Simulation summary

triclinic C8H8N2O2S4Zn in P-1, #2 by r2SCAN+rVV10 -> calculated E_g (direct) 3.11 eV
monoclinic Cr3O5 (chromium oxide) in C2/c, #15 by HSE06 hybrid DFT -> calculated E_g (direct) 0.16 eV
trigonal Fe2O7C2 in P321, #150 by HSE06 hybrid DFT -> calculated E_g (direct) 4.31 eV
rhombohedral intermetallic Li4CaBi2 in R-3m, #166 by HSE06 hybrid DFT -> calculated E_g (direct) 1.43 eV, calculated band gap including spin-orbit coupling 0.36 eV, calculated lowest direct bandgap including spin-orbit interaction 0.81 eV
orthorhombic CsBa2LaBr8 (cesium barium lanthanum bromide) in Pmmm, #47 by HSE06 hybrid DFT -> calculated E_g (direct) 4.45 eV, calculated band gap including spin-orbit coupling 4.40 eV, calculated lowest direct bandgap including spin-orbit interaction 4.40 eV
trigonal BaZn3B2O6F2 in P-3, #147 by HSE06 hybrid DFT -> calculated E_g (direct) 6.00 eV, calculated band gap including spin-orbit coupling 5.68 eV
monoclinic PbLu2Te4 (lead lutetium telluride) in P2/m, #10 by r2SCAN+rVV10 -> calculated E_g (direct) 1.45 eV, calculated band gap including spin-orbit coupling 0.91 eV
orthorhombic KNdC2O6 in Pmn21, #31 by HSE06 hybrid DFT (remark: 4f levels left out) -> calculated E_g (direct) 6.47 eV
monoclinic K3HBrCl in P21/m, #11 by HSE06 hybrid DFT -> calculated E_g (direct) 4.88 eV, calculated band gap including spin-orbit coupling 4.75 eV
monoclinic FrZnH3 (francium zinc hydride) in P21/c, #14 by HSE06 hybrid DFT -> calculated E_g (direct) 4.72 eV, calculated band gap including spin-orbit coupling 4.72 eV, calculated lowest direct bandgap including spin-orbit interaction 4.72 eV
Li11TiP5 in Cm by HSE06 hybrid DFT -> calculated E_g (direct) 1.57 eV, calculated band gap including spin-orbit coupling 1.24 eV
Pt2SnSe6 in C2/m by GW (G0W0 from r2SCAN) -> calculated E_g (direct) 1.69 eV, Z_VBM 0.75, renormalisation factor Z at the conduction-band minimum 0.76, calculated band gap including spin-orbit coupling 1.11 eV, calculated lowest direct bandgap including spin-orbit interaction 1.67 eV
orthorhombic GdBe2B5O11 in Pna21, #33 by HSE06 hybrid DFT -> calculated E_g (direct) 7.07 eV
monoclinic Ca2ZnRhO6 (calcium zinc rhodium oxide) in P21/c, #14 by HSE06 hybrid DFT -> calculated E_g (direct) 1.35 eV
monoclinic Ca4Te3I2 in C2/m, #12 by r2SCAN+rVV10 -> calculated E_g (direct) 2.65 eV, calculated band gap including spin-orbit coupling 2.13 eV
tetragonal HgMnAl4Se8 (mercury manganese aluminum selenide) in P-4, #81 by HSE06 hybrid DFT -> calculated E_g (direct) 2.71 eV, calculated band gap including spin-orbit coupling 2.64 eV
C3H9F6N3O2V2 in P2221 by HSE06 hybrid DFT -> calculated E_g (direct) 4.47 eV
rhombohedral Tl5BrCl4 in R-3m, #166 by HSE06 hybrid DFT -> calculated E_g (direct) 2.91 eV, calculated band gap including spin-orbit coupling 2.69 eV, calculated lowest direct bandgap including spin-orbit interaction 2.69 eV
MgPaSbO6 in P-31c by HSE06 hybrid DFT -> calculated E_g (direct) 4.73 eV, calculated band gap including spin-orbit coupling 4.55 eV, calculated lowest direct bandgap including spin-orbit interaction 4.64 eV
cubic KTaBr6 (potassium tantalum bromide) in F-43m, #216 by HSE06 hybrid DFT -> calculated E_g (direct) 2.73 eV, calculated band gap including spin-orbit coupling 2.54 eV, calculated lowest direct bandgap including spin-orbit interaction 2.54 eV
tetragonal Rb2OsCl6 (rubidium osmium chloride) in I4/mmm, #139 by r2SCAN+rVV10 -> calculated E_g (direct) 0.38 eV, calculated band gap including spin-orbit coupling 0.13 eV
monoclinic RhPaTe2 (rhodium protactinium telluride) in P21/m, #11 by r2SCAN+rVV10 -> calculated E_g (direct) 0.39 eV, calculated band gap including spin-orbit coupling 0.30 eV
monoclinic Na3IrF6 (sodium iridium fluoride) in P21/c, #14 by HSE06 hybrid DFT -> calculated E_g (direct) 4.79 eV, calculated band gap including spin-orbit coupling 4.49 eV, calculated lowest direct bandgap including spin-orbit interaction 4.49 eV
NaLiRhCl6 in P-31c by HSE06 hybrid DFT -> calculated E_g (direct) 1.11 eV